1. tetragonal (P42/nmc) phase of Hf0.5Zr0.5O2 with cation-site Y on 6.25% of cation sites and anion-site H on 3.12% of anion sites, σ = 0, single SQS configuration, Hf15Zr15Y2O62H2: r²SCAN+rVV10 mean Bader charge of Y 2.25 e, mean Bader charge of Hf 2.73 e, mean Bader charge of Zr 2.69 e, mean Bader charge of O -1.36 e, mean Bader charge of H -0.62 e